Task: estimate the r2SCAN with HSE06 band edges result for nitrogen replacing oxygen (N_O) in Ag2 O11 Ta4 (space group #167) (site 36f at 0.03 0.28 0.53).
Answer: charge-state transition level (3+/2+) referenced to the VBM 0.27 eV, charge-state transition level (3+/2+) under the CBM 3.86 eV, charge-state transition level (2+/+) referenced to the VBM 0.79 eV, charge-state transition level (2+/+) under the CBM 3.34 eV, charge-state transition level (+/0) referenced to the VBM 1.33 eV and donor ionization energy (+/0) 2.80 eV

Task: estimate the HSE06 hybrid DFT result for nitrogen replacing selenium (N_Se) in Ag1 Ga1 Se4 Zn2 (space group #121) (remark: further charges may be stable).
Answer: acceptor ionization energy (0/-) 0.10 eV and charge-state transition level (0/-) under the CBM 1.74 eV

Task: estimate the r2SCAN with HSE06 band edges result for oxygen on the sulfur site (O_S) in trigonal Y2O2S (in the growth that favours it most).
Answer: formation energy at the VBM for charge state +1 1.10 eV, formation energy at the VBM for charge state 0 1.13 eV, formation energy at the VBM for charge state -1 5.22 eV and formation energy at the VBM for charge state -2 9.44 eV

Task: estimate the r2SCAN meta-GGA result for GaTa4Se8 (space group F-43m).
Answer: formation enthalpy -0.9 eV atom⁻¹

Task: estimate the HSE06 hybrid DFT result for interstitial H in AsS (space group Pbcn).
Answer: charge-state transition level (+/-) referenced to the VBM 0.87 eV and charge-state transition level (+/-) under the CBM 0.33 eV

Task: estimate the r2SCAN meta-GGA result for a neutral cadmium vacancy (V_Cd) in alpha-CdP2 (Cd-rich).
Answer: energy of formation 3.0 eV

Task: estimate the r2SCAN meta-GGA result for the interchange of one Al atom and one Fe atom in Al2 Fe8 Si1 (space group #12) (charge: 0).
Answer: formation energy of a pair of neighbouring anti-site defects -0.12 eV

Q: What does r2SCAN+rVV10 with HSE06 band edges give for O on S's site in rock-salt BaS (space group Fm-3m) (in the growth that favours it most)?
A: The formation energy (EF = Eg/2) is 0.89 eV.

Q: What does HSE06 hybrid DFT give for the (11-20) surface of Ba12Cl5F19 (space group P-62m) (ending in 2 F over 2 Cl, from the bulk band edges)?
A: The CBM depth below vacuum is 0.6 eV.

Q: What does r2SCAN meta-GGA give for the (101) surface of SrFe2As2 (space group I4/mmm) (ending in As over Fe)?
A: The sphere-integrated magnetic moment of the topmost iron atoms is 2.85 μ_B.

Q: What does r2SCAN meta-GGA give for the (110) face of Mg1 S3 Zn2 (space group #36) (terminated by MgZnS2 over MgZnS2, from the bulk band edges)?
A: The CBM depth below vacuum is 3.1 eV.

Task: estimate the r2SCAN+rVV10 result for the (001) face of Ca2 Cu1 (space group #62) (terminated by Ca over Ca and Cu).
Answer: surface energy γ 0.5 J/m2

Task: estimate the HSE06 hybrid DFT result for aluminum replacing tin paired with an oxygen vacancy (Al_Sn–V_O) in rutile SnO2.
Answer: Eb for Al_Sn^{0} + V_O^{2+} ⇌ (Al_Sn–V_O)^{2+} (isolated defects minus complex) 0.78 eV and Eb for Al_Sn^{-} + V_O^{2+} ⇌ (Al_Sn–V_O)^{+} (isolated defects minus complex) 1.46 eV

Task: estimate the HSE06 hybrid DFT result for carbon replacing nitrogen (C_N) in F1 N1 Th1 (space group #166).
Answer: charge-state transition level (+/0) referenced to the VBM 0.36 eV, donor ionization energy (+/0) 2.93 eV, acceptor ionization energy (0/-) 0.76 eV and charge-state transition level (0/-) under the CBM 2.53 eV

Task: estimate the r2SCAN meta-GGA result for the (100) surface of Ni3P2 (space group C2/m) (ending in half a plane of Ni over P).
Answer: surface energy γ 1.4 J/m2

Task: estimate the r2SCAN+rVV10 result for Ba3 Sb1 (space group #11).
Answer: E_exf 42.0 meV/Å^2, energy of exfoliation 204 meV/atom, monolayer DOS at EF 0.64 per eV per atom, Φ_monolayer 2.70 eV and net magnetic moment of the monolayer 0.80 μB per formula unit